DFT results

- cyclo[C(CH2CH3)(SiH3)CHCHCHCH]* decomposition to (EtCp)* and SiH3* over Ni-terminated δ-Ni2Si(100) (indexed with b < a < c): rev-vdW-DF2 (remark: it probably has a faster way to split) C-Si distance in the transition state (breaking bond) 2.68 Å, magnitude of the transition state's imaginary frequency (rigid slab) 269 cm-1, net Bader charge on the adsorbate in the transition state 0.01 e, zero-point correction to the forward barrier -0.10 eV
- cyclo[C(CH2CH3)(SiCl3)CHCHCHCH]* → EtCp* + SiCl3* on Ni/Si-terminated NiSi(111): rev-vdW-DF2 (remark: a lower path, on which other bonds change too, may exist) C-Si distance in the transition state (breaking bond) 3.15 Å, magnitude of the transition state's imaginary frequency (rigid slab) 85 cm-1, net Bader charge on the adsorbate in the transition state -1.21 e, zero-point correction to the forward barrier -0.06 eV